Crystal	Symmetry	Method	Total magnetic moment per atom [μB per atom]
RhCo5	C2/m	DFT (r2SCAN)	1.69
tetragonal Co-Pt-Ni compound CoPt$_{2}$Ni	P4/mmm	DFT (r2SCAN)	0.93
monoclinic Co-Pd compound Co$_{8}$Pd$_{3}$	C2/m	DFT (r2SCAN)	1.45
cubic Cd-Fe-Ir compound CdFeIr$_{2}$	Fm$\bar{3}$m	PBEsol+SOC	1.03